Simulation summary

Q: What does r2SCAN+U give for K2CrCl5·H2O (Pnma)?
A: The electric field gradient Vzz at H is 3.55 ×10²¹ V/m², the EFG asymmetry parameter η at the H site is 0.14, the size of the H NMR quadrupolar coupling CQ is 0.245 MHz and the position of the highest-frequency peak in the hydrogen NQR spectrum is 0.192 MHz.

Task: estimate the DFT-r2SCAN result for BaAgGe (Imm2, #44).
Answer: electric field gradient Vzz at Ag 17.9 ×10²¹ V/m², EFG asymmetry parameter η at the Ag site 0.25, electric field gradient Vzz at Ge 8.19 ×10²¹ V/m², EFG asymmetry parameter η at the Ge site 0.07, size of the Ge NMR quadrupolar coupling CQ 38.8 MHz and position of the highest-frequency peak in the germanium NQR spectrum 6.46 MHz

Q: What does DFT-r2SCAN give for C14 ZrFe2?
A: The electric field gradient Vzz at Zr is -0.11 ×10²¹ V/m², the EFG asymmetry parameter η at the Zr site is 0.00, the size of the Zr NMR quadrupolar coupling CQ is 0.456 MHz and the position of the highest-frequency peak in the zirconium NQR spectrum is 0.137 MHz.

Task: estimate the DFT-r2SCAN result for BaAgAu4In2 (R-3m, #166).
Answer: electric field gradient Vzz at Ba -3.15 ×10²¹ V/m², EFG asymmetry parameter η at the Ba site 0.00, size of the Ba NMR quadrupolar coupling CQ 18.0 MHz, position of the highest-frequency peak in the barium NQR spectrum 9.00 MHz, electric field gradient Vzz at Ag 3.96 ×10²¹ V/m² and EFG asymmetry parameter η at the Ag site 0.00

Task: estimate the r2SCAN+rVV10 result for PbYCuTe3 (Cmcm, #63).
Answer: electric field gradient Vzz at Pb -10.4 ×10²¹ V/m², EFG asymmetry parameter η at the Pb site 0.20, electric field gradient Vzz at Y -1.98 ×10²¹ V/m², EFG asymmetry parameter η at the Y site 0.10, electric field gradient Vzz at Cu 0.77 ×10²¹ V/m² and EFG asymmetry parameter η at the Cu site 0.21

Task: estimate the DFT-r2SCAN result for LaPd2Si (Pnma, #62).
Answer: electric field gradient Vzz at La 9.37 ×10²¹ V/m², EFG asymmetry parameter η at the La site 0.45, size of the La NMR quadrupolar coupling CQ 46.7 MHz, position of the highest-frequency peak in the lanthanum NQR spectrum 9.79 MHz, electric field gradient Vzz at Pd 9.31 ×10²¹ V/m² and EFG asymmetry parameter η at the Pd site 0.97

Q: What does DFT-r2SCAN give for Ba4AuGa (C2/c)?
A: The electric field gradient Vzz at Ga is 4.10 ×10²¹ V/m², the EFG asymmetry parameter η at the Ga site is 0.95, the size of the Ga NMR quadrupolar coupling CQ is 17.0 MHz and the position of the highest-frequency peak in the gallium NQR spectrum is 9.68 MHz.

Q: What does r2SCAN+rVV10 give for LiPb2GaBr6 (R3, #146)?
A: The electric field gradient Vzz at Li is 0.00 ×10²¹ V/m², the electric field gradient Vzz at Ga is 0.26 ×10²¹ V/m², the EFG asymmetry parameter η at the Ga site is 0.00, the size of the Ga NMR quadrupolar coupling CQ is 1.09 MHz and the position of the highest-frequency peak in the gallium NQR spectrum is 0.546 MHz.

Q: What does r2SCAN+rVV10 give for La2YZrAs4 (P2/m, #10)?
A: The electric field gradient Vzz at Y is 0.87 ×10²¹ V/m², the EFG asymmetry parameter η at the Y site is 0.75, the electric field gradient Vzz at Zr is 1.26 ×10²¹ V/m², the EFG asymmetry parameter η at the Zr site is 0.92, the size of the Zr NMR quadrupolar coupling CQ is 5.38 MHz and the position of the highest-frequency peak in the zirconium NQR spectrum is 1.44 MHz.

Q: What does DFT-r2SCAN give for Bi2CuSbS5 (Cmc2_1, #36)?
A: The electric field gradient Vzz at Cu is -2.39 ×10²¹ V/m², the EFG asymmetry parameter η at the Cu site is 0.16, the size of the Cu NMR quadrupolar coupling CQ is 12.7 MHz, the position of the highest-frequency peak in the copper NQR spectrum is 6.38 MHz, the electric field gradient Vzz at Sb is -11.9 ×10²¹ V/m² and the EFG asymmetry parameter η at the Sb site is 0.04.

Task: estimate the DFT-r2SCAN result for YHfF7 (P2_1, #4).
Answer: electric field gradient Vzz at Y 4.57 ×10²¹ V/m², EFG asymmetry parameter η at the Y site 0.56, electric field gradient Vzz at Hf 4.67 ×10²¹ V/m², EFG asymmetry parameter η at the Hf site 0.99, size of the Hf NMR quadrupolar coupling CQ 380 MHz and position of the highest-frequency peak in the hafnium NQR spectrum 72.9 MHz

Task: estimate the DFT-r2SCAN result for MgRh2Al (P4/mmm, #123).
Answer: electric field gradient Vzz at Mg 0.21 ×10²¹ V/m², EFG asymmetry parameter η at the Mg site 0.00, size of the Mg NMR quadrupolar coupling CQ 0.996 MHz, position of the highest-frequency peak in the magnesium NQR spectrum 0.299 MHz, electric field gradient Vzz at Rh 0.56 ×10²¹ V/m² and EFG asymmetry parameter η at the Rh site 0.00

Task: estimate the DFT-r2SCAN result for Ca6Ge2ON (Fm-3m, #225).
Answer: electric field gradient Vzz at N 0.00 ×10²¹ V/m²

Task: estimate the DFT-r2SCAN result for FeSn4 (I4/mmm, #139).
Answer: electric field gradient Vzz at Fe -5.85 ×10²¹ V/m², EFG asymmetry parameter η at the Fe site 0.00, electric field gradient Vzz at Sn 12.0 ×10²¹ V/m² and EFG asymmetry parameter η at the Sn site 0.38

Task: estimate the DFT-r2SCAN result for Fe6NiPt (Cmmm, #65).
Answer: electric field gradient Vzz at Ni -3.16 ×10²¹ V/m², EFG asymmetry parameter η at the Ni site 0.26, size of the Ni NMR quadrupolar coupling CQ 12.4 MHz and position of the highest-frequency peak in the nickel NQR spectrum 6.26 MHz

Q: What does r2SCAN+rVV10 give for Ag2MgAlTe4 (I-4)?
A: The electric field gradient Vzz at Mg is -0.14 ×10²¹ V/m², the EFG asymmetry parameter η at the Mg site is 0.00, the size of the Mg NMR quadrupolar coupling CQ is 0.690 MHz, the position of the highest-frequency peak in the magnesium NQR spectrum is 0.207 MHz, the electric field gradient Vzz at Al is 0.10 ×10²¹ V/m² and the EFG asymmetry parameter η at the Al site is 0.00.

Q: What does DFT-r2SCAN give for Ba2MgAu2 (Ibam, #72)?
A: The electric field gradient Vzz at Ba is -1.31 ×10²¹ V/m², the EFG asymmetry parameter η at the Ba site is 0.96, the size of the Ba NMR quadrupolar coupling CQ is 7.49 MHz, the position of the highest-frequency peak in the barium NQR spectrum is 4.28 MHz, the electric field gradient Vzz at Mg is 0.63 ×10²¹ V/m² and the EFG asymmetry parameter η at the Mg site is 0.14.

Q: What does r2SCAN+rVV10 give for PdS2O6F2 (P-3)?
A: The electric field gradient Vzz at S is 7.92 ×10²¹ V/m², the EFG asymmetry parameter η at the S site is 0.00, the size of the S NMR quadrupolar coupling CQ is 13.3 MHz, the position of the highest-frequency peak in the sulfur NQR spectrum is 6.64 MHz, the electric field gradient Vzz at O is 13.5 ×10²¹ V/m² and the EFG asymmetry parameter η at the O site is 0.23.

Task: estimate the DFT-r2SCAN result for Ag3PdF8 (R-3m, #166).
Answer: electric field gradient Vzz at Ag 2.59 ×10²¹ V/m² and EFG asymmetry parameter η at the Ag site 0.55

Task: estimate the DFT-r2SCAN result for La2PdZn3 (Pmm2, #25).
Answer: electric field gradient Vzz at Pd 14.0 ×10²¹ V/m², EFG asymmetry parameter η at the Pd site 0.23, size of the Pd NMR quadrupolar coupling CQ 224 MHz and position of the highest-frequency peak in the palladium NQR spectrum 66.4 MHz

Task: estimate the DFT-r2SCAN result for Y2MgAl3 (P63/mmc).
Answer: electric field gradient Vzz at Al 1.31 ×10²¹ V/m², EFG asymmetry parameter η at the Al site 0.56, size of the Al NMR quadrupolar coupling CQ 4.66 MHz and position of the highest-frequency peak in the aluminum NQR spectrum 1.33 MHz

Task: estimate the DFT-r2SCAN result for YCr2S4 (Imma).
Answer: electric field gradient Vzz at Y -1.82 ×10²¹ V/m² and EFG asymmetry parameter η at the Y site 0.30

Q: What does DFT-r2SCAN give for Y3ScP4 (Cmmm, #65)?
A: The electric field gradient Vzz at Sc is -0.09 ×10²¹ V/m², the EFG asymmetry parameter η at the Sc site is 0.08, the size of the Sc NMR quadrupolar coupling CQ is 0.505 MHz and the position of the highest-frequency peak in the scandium NQR spectrum is 0.108 MHz.

Q: What does r2SCAN+rVV10 give for C15H11Cl2NO4 (P-1)?
A: The electric field gradient Vzz at N is -2.46 ×10²¹ V/m², the EFG asymmetry parameter η at the N site is 0.01, the size of the N NMR quadrupolar coupling CQ is 1.22 MHz and the position of the highest-frequency peak in the nitrogen NQR spectrum is 0.916 MHz.